Formula	System	Functional	Remark	Result
RuAl(110)/SiO$_2$(0001) coincidence interface (α-quartz, O-terminated), Al on Ru site	antisite on the most open Ru site, interfacial coverage 1 atom / 1.26 nm², surface cells matched 10:6, rotation 0°, SiO$_2$ strained 1.1% and -1%	r2SCAN	not checked against measurements; an idealized interface, with no sites tried inside the SiO2; the partner has distorted; the host has moments that may be an artifact; the interface was relaxed in a higher electronic state	segregation energy from substitutional solution in the RuAl bulk (negative when the solute is bound) -2.06 eV
Ni substituting for Ru at the coincidence interface of RuAl(110) with Si-terminated 3C-SiC(111)	one solute atom per 1.64 nm², matched at 13:20 surface cells, rotated by 16.1°, SiC strained by 0.8% and -1.3%	RPBE	not checked against measurements; an idealized interface, with no sites tried inside the SiC	impurity segregation energy at the most favourable site with respect to a substitutional lattice site in bulk RuAl (negative = exothermic) -0.18 eV
Cu substituting for Al at the RuAl(110)/N-terminated TiN(111) coincidence interface	substituting on the most compressed Al site, one solute atom per 1.64 nm², matched at 13:21 surface cells, rotated by 11.3°, TiN strained by 1.7% and -1.2%	r2SCAN	not checked against measurements; an idealized interface, with no sites tried inside the TiN	segregation energy from substitutional solution in the RuAl bulk (negative when the solute is bound) -0.09 eV